Calculations on Nb4NiBi2 (space group #140) with r²SCAN yield a shear modulus G of 56 GPa and a Young's modulus (Y) of 145 GPa.
With PBEsol, we obtain for Li2Ta3N5 (space group C2/m) a shear modulus G of 173 GPa and a Young's modulus (Y) of 421 GPa.
Calculations on Hf2Sb3Te (space group #8) with r²SCAN yield a shear modulus G of 49 GPa and a Young's modulus (Y) of 122 GPa.
With r2SCAN+rVV10, we obtain for Na2AgSb (space group #63) a shear modulus G of 17 GPa and a Young's modulus (Y) of 42 GPa.
Calculations on Ag3TaTe4 (space group #215) with r²SCAN yield a shear modulus G of 10 GPa and a Young's modulus (Y) of 26 GPa.
Calculations on Lu2BiO2 (space group I4/mmm) with r²SCAN yield a shear modulus G of 37 GPa and a Young's modulus (Y) of 97 GPa.
Calculations on half-Heusler CePtBi with r²SCAN yield a shear modulus G of 37 GPa and a Young's modulus (Y) of 97 GPa.
Calculations on ScSnTe3 (space group #11) with r2SCAN+rVV10 yield a shear modulus G of 13 GPa and a Young's modulus (Y) of 34 GPa.
Calculations on TlTb5Te4 (space group #87) with r²SCAN yield a shear modulus G of 35 GPa and a Young's modulus (Y) of 88 GPa.
Calculations on Zr3NbN4 (space group #221) with r²SCAN yield a shear modulus G of 156 GPa and a Young's modulus (Y) of 393 GPa.
Calculations on CsCa(CO3)F (space group #189) with r²SCAN yield a shear modulus G of 28 GPa and a Young's modulus (Y) of 72 GPa.
Calculations on Y5Re2O12 (space group #12) with r²SCAN yield a shear modulus G of 80 GPa and a Young's modulus (Y) of 209 GPa.
With r²SCAN, we obtain for Ti2TaO6 (space group #136) a shear modulus G of 111 GPa and a Young's modulus (Y) of 288 GPa.
With r2SCAN+rVV10, we obtain for Rb10O3Br4 (space group #139) a shear modulus G of 9 GPa and a Young's modulus (Y) of 23 GPa.
Calculations on ZnSiBiSb (space group #160) with r2SCAN+rVV10 yield a shear modulus G of 13 GPa and a Young's modulus (Y) of 35 GPa.
With r²SCAN, we obtain for ErIrP (space group #109) a shear modulus G of 51 GPa and a Young's modulus (Y) of 139 GPa.